crystal & symmetry & method & distance to the next valence band [eV] \\
\hline
MgN2Zr & I4_1/amd, No. 141 & r2SCAN & 0.00 \\
BaZnV2O7 (barium zinc pyrovanadate) & P2_1/c, No. 14 & r2SCAN & 0.00 \\
Bi3InNa4S8 & R-3m, No. 166 & r2SCAN & 0.00 \\
RbLi2TeI & I4mm & r2SCAN+rVV10 & 0.12 \\
C13H12N4O3S & P2_1/m, No. 11 & r2SCAN+rVV10 & 0.38 \\
LuMgRbS3 & Cmcm, No. 63 & r2SCAN+rVV10 & 0.00 \\
CuLa2S5Sb & Ima2, No. 46 & r2SCAN & 0.00 \\
C8H10N4O4S & P-1, No. 2 & r2SCAN+rVV10 & 0.24 \\
Bi4S3Te3 & R3m, No. 160 & r2SCAN+rVV10 & 0.20 \\
BMgO4Sc & Pnma, No. 62 & r2SCAN & 0.00 \\
RbNbS6 & Cc & r2SCAN+rVV10 & 0.01 \\
Sr5(PO4)3F & P63/m & r2SCAN & 0.00 \\
C10H19Br2N3 & P2_1, No. 4 & r2SCAN+rVV10 & 0.00 \\
C10H14CdN8O2 & P-1, No. 2 & r2SCAN+rVV10 & 0.04 \\
F4PbPd & I4/mcm, No. 140 & r2SCAN & 0.00 \\
Ce2NaRb3S6 & C2/m, No. 12 & r2SCAN+rVV10 & 0.00 \\